Cu5Ti6Ta6O30H (P1); HSE06; calculated band gap Eg: 2.48 eV